First-principles data

monolayer boron phosphide on a polar monolayer of α-In2Se3-type Ga2S3, 2×2 on √3×√3 cells, rotated by 30°, the polar layer strained to fit, the polar layer's dipole away from boron phosphide, which lies on its sixfold side | rev-vdW-DF2 with spin-orbit coupling (remark: not checked against measurements; rough, as the gap is nearly or fully closed) | valence band edge of boron phosphide relative to the vacuum below the polar layer: -4.336 eV